CdRb2P2Se6 (P21/c) was studied in r2SCAN with spin–orbit coupling, where its valence-band spin-splitting energy equals 0.00 meV, its coefficient α of the SOC-induced valence-band spin splitting equals 0.00 eV Å, its conduction-band spin splitting equals 0.00 meV and its spin-splitting strength α in the conduction band equals 0.00 eV Å.